{"formula": "Ag1 Cs2 F6 Y1", "sg": "Fm-3m", "case": "+1.5% (110) biaxial strain", "xc": "DFT-r2SCAN", "me* [m₀]": 0.54}
{"formula": "P1 Pb1 S3", "sg": "P21/c", "case": "with the lattice vectors of PbPSe3", "xc": "mBJ", "me* [m₀]": 0.78}
{"formula": "Ga2 S4 Zn1", "sg": "Fd-3m", "xc": "DFT-PBEsol", "me* [m₀]": 0.44}
{"formula": "Cu1 K1 S4 Y2", "sg": "Cmcm", "case": "+1% (001) biaxial strain", "xc": "DFT-PBEsol", "me* [m₀]": 0.73}
{"formula": "Hf1 O6 Pb2 Zr1", "sg": "R3m", "case": "uniaxial strain ε = -0.5% along [11-20]", "xc": "DFT-PBE", "remark": "doubtful", "me* [m₀]": 0.33}
{"formula": "Nb1 O5 Ta1", "sg": "Pm", "case": "+2% axial strain along [001] at fixed cross-section", "xc": "DFT (LDA)", "remark": "doubtful", "me* [m₀]": 0.70}
{"formula": "Ge3 Hf1 O8", "sg": "P2", "xc": "optB88-vdW", "me* [m₀]": 0.33}
{"formula": "Ge1 S1", "case": "atomically thin sheet, ΔL/L0 = +1.6% along the in-plane direction orthogonal to a shortest lattice vector, other dimensions clamped", "xc": "DFT (LDA)", "me* [m₀]": 0.19}
{"formula": "ordered W0.75Mo0.25Se2", "sg": "Pmm2", "case": "uniaxial strain ε = +3.6% along [010]", "xc": "GFN1-xTB (tight binding)", "me* [m₀]": 0.75}
{"formula": "Al1 Cl4 Cu1", "sg": "P2/m", "case": "uniaxial strain ε = +1.2% along [100]", "xc": "DFT-r2SCAN", "me* [m₀]": 0.49}
{"formula": "Mo1 Se2 Te2 W1", "sg": "P3m1", "xc": "RPBE", "remark": "doubtful: the k-points may have missed a band edge, or a crossing of bands", "me* [m₀]": 0.55}
{"formula": "Hf2 Na1 O6 Sc1", "sg": "I-42m", "case": "external pressure of 4 GPa", "xc": "optB88-vdW", "remark": "doubtful", "me* [m₀]": 4.77}
{"formula": "ordered Sb2Se0.5Te2.5", "sg": "Cm", "xc": "r²SCAN+rVV10", "me* [m₀]": 0.13}
{"formula": "Ga3AlN4", "sg": "P3m1", "case": "+1% biaxial strain in the (0001) plane", "xc": "GLLB-SC", "me* [m₀]": 0.23}
{"formula": "ordered Sn0.1Si0.4Ge0.5", "sg": "I-4", "case": "uniaxial strain ε = +1.6% along [001]", "xc": "GFN1-xTB (tight binding)", "me* [m₀]": 0.29}
{"formula": "ordered In0.6Al0.4P", "sg": "Imm2", "xc": "DFT-PBEsol", "me* [m₀]": 0.12}
{"formula": "4H-SiC", "sg": "P63mc", "xc": "PBE+rVV10L", "me* [m₀]": 0.35, "experiment": "electron mass = 0.4 m_e (4H, per valley with 3 valleys, used for Richardson constant on (0001))"}
{"formula": "Bi1 La1 O6 Sc2", "sg": "P3m1", "case": "external pressure of 5 GPa", "xc": "DFT-PBE", "me* [m₀]": 0.71}
{"formula": "Pb2ZrTiO6", "sg": "P4/mmm", "xc": "DFT-PBE", "remark": "doubtful", "me* [m₀]": 0.76}
{"formula": "MgCuF3", "sg": "P2/m", "xc": "DFT-PBE", "me* [m₀]": 0.96}
{"formula": "O10 Ta3 V1", "sg": "Pm", "xc": "DFT-PBE", "remark": "doubtful", "me* [m₀]": 2.67}
{"formula": "Br1 Cs1 O3", "sg": "R3m", "xc": "DFT-r2SCAN", "me* [m₀]": 0.91}
{"formula": "KCuH2O2", "sg": "Pm", "xc": "DFT-r2SCAN", "me* [m₀]": 0.62}
{"formula": "PbGe2SiO8", "sg": "P3", "xc": "DFT-PBE", "me* [m₀]": 0.76}